{"compound": "CoFe8Ni3", "space_group": "P2/m, monoclinic", "method": "HSEsol", "electronic density of states near the Fermi level (within about 0.4 eV) [states/eV per atom]": 0.222, "spin polarization near the Fermi level [%]": 3.89, "maximum local spin moment [μB]": 3.326}
{"compound": "HfTi4C4P", "space_group": "I4/mmm, tetragonal", "method": "MACE-MPA-0 (machine-learned potential)", "softest optical mode frequency at q = 0 (negative if unstable) [1/cm]": 49.66}
{"compound": "CsKH2Cl4", "space_group": "I422", "method": "HSE06 hybrid DFT", "calculated Eg^dir [eV]": 6.553}
{"compound": "Ta6PdPt", "space_group": "Pm-3, cubic", "method": "r2SCAN meta-GGA", "formation energy per atom [eV atom⁻¹]": -0.31}
{"compound": "Ge4SSe2Te", "space_group": "R3m, rhombohedral", "method": "r2SCAN+rVV10+SOC", "formation energy per atom [eV atom⁻¹]": -0.15}
{"compound": "Au2Pb5", "space_group": "R-3m, rhombohedral", "system": "pressure: 1.5 GPa", "method": "r2SCAN+SOC", "calculated energy gap [eV]": 0.00}
{"compound": "Pt5PbP", "space_group": "P4/mmm", "system": "+2.4% biaxial strain in the (110) plane, other dimensions held", "method": "r2SCAN meta-GGA", "average distance from each atom to its closest neighbor [Å]": 2.560, "shortest bond length from P to its first coordination sphere [Å]": 2.459, "maximum first-shell bond length around phosphorus [Å]": 2.459}
{"compound": "Pt2TiTeSe5", "space_group": "Cm, monoclinic", "method": "GGA-PBEsol", "density ρ [g/cm^3]": 8.317, "average distance from each atom to its closest neighbor [Å]": 2.502, "unit cell dimension a [Å]": 6.283, "lattice constant b [Å]": 11.18, "lattice parameter c [Å]": 5.477, "interaxial angle β in the conventional cell [°]": 94.09}